When CdBr3Cl2 (P-1, #2) is calculated with HSE06, the computed smallest valence-to-conduction band separation at the same k-point is 2.67 eV and the computed energy gap including spin-orbit interaction is 2.56 eV.

When rhombohedral AsI3 (R-3) is calculated with HSE06, the computed smallest valence-to-conduction band separation at the same k-point is 3.01 eV.

We ran HSE06 on calcium hafnium oxide (Ca2Hf7O16) (R-3, #148) and found that its computed smallest valence-to-conduction band separation at the same k-point is 6.01 eV and its computed energy gap including spin-orbit interaction is 5.98 eV.

We ran r2SCAN+U on titanium oxide (Ti2O3) (Immm, #71) and found that its computed smallest valence-to-conduction band separation at the same k-point is 0.76 eV.